When ordered Mg₀.₅Zn₀.₅S₀.₅Se₀.₅ (P3m1, trigonal) (+2% biaxial strain in the (0001) plane) is calculated with MACE-MPA-0 (machine-learned potential), the energy relative to the unstrained cell is 5.809 meV/atom and the mean in-plane stress, positive in tension is 1.922 GPa.